First-principles data

BeCd2ZnSe4 in R3m was studied in r2SCAN, where its static dielectric constant equals 10.0.

Within PBEsol, HfTiNbGa in P4mm is found to have an elastic Debye temperature of 291.5 K.